Formula & Space group & Method & Result \\
\hline
AlNbRu2 & P4/mmm & r²SCAN & colour CIELAB (L*) 80; colour CIELAB (a*) -3; colour CIELAB (b*) -1; colour CIELAB (C*) 3 \\
GeV2O6 & P-1 & r²SCAN+U & quadrupole coupling size (V) 4.59 MHz; highest NQR line (V) 0.976 MHz \\
SnSc2YC & P4/mmm & r²SCAN & unscreened plasma energy of free electrons 2.97 eV; lowest plasmon 0.61 eV; interband onset 0.68 eV; width of clear window above plasmon 0.06 eV; sunlight absorbed by an opaque piece 55 %; daylight through a 10 nm film 28 % \\
Ga2Ba2SiO7 & P21 & r²SCAN & shear modulus 43.6 GPa; Young's modulus 113 GPa; Poisson ratio 0.30; density 4.95 g/cm³; hydrostatic bulk modulus 95.0 GPa; universal anisotropy index 0.08 \\
Bi2Pt7CaP2 & I4/mmm & r²SCAN & energy of formation -0.58 eV/atom \\
IrRh2W & Cmcm & r²SCAN & field gradient Vzz (W) -6.71 ×10²¹ V/m²; field gradient's asymmetry (W) 0.37; field gradient Vzz (Rh) -1.86 ×10²¹ V/m²; field gradient's asymmetry (Rh) 0.94 \\
Al3AuPd5 & P63/mcm & r²SCAN & resistivity times mean free path along worst axis 14.6 ×10⁻¹⁶ Ω m² \\
AgRh2Zr3 & P4/mmm & r²SCAN & mean Bader charge (Zr) 1.50 e; mean Bader charge (Rh) -1.66 e; mean Bader charge (Ag) -1.20 e \\
Li3Rb3Sb2 & R-3m & r²SCAN+rVV10 & volume 35.6 Å³/atom \\
Pt3Ca2Ge5 & Ibam & r²SCAN & electrons per atom (filled shells, Pt 5d) 9.0; band centre from the Fermi level (filled shells, Pt 5d) -4.06 eV; electrons per atom (filled shells, Ge 4s) 1.5; band centre from the Fermi level (filled shells, Ge 4s) -8.88 eV; electrons per atom (filled shells, Ge 4p) 3.0; band centre from the Fermi level (filled shells, Ge 4p) -3.73 eV \\
Rb2SeO4 (dirubidium selenate) & Pnma & r²SCAN & elastic constant (C44) 9.1 GPa; elastic constant (C55) 15.7 GPa; elastic constant (C66) 14.2 GPa \\
Ga2Pd2TiMg & P-3m1 & r²SCAN & wavelength (dip in reflectance) 460 nm; reflectance (dip in reflectance) 46 % \\